Simulation summary

The V_C–F complex in cubic titanium(IV) carbide (TiC) (Fm$\bar{3}$m) was studied in RPBE on rescaled r2SCAN geometries (remark: not checked against measurements), where its log₁₀(N$_{vac}$/N$_{host}$) for a trapped F fraction of 0.5 at T = 100 °C equals -41.6, its log₁₀(N$_{vac}$/N$_{host}$) for a trapped F fraction of 0.5 at T = 400 °C equals -22.8 and its log₁₀(N$_{vac}$/N$_{host}$) for a trapped F fraction of 0.5 at T = 800 °C equals -14.1.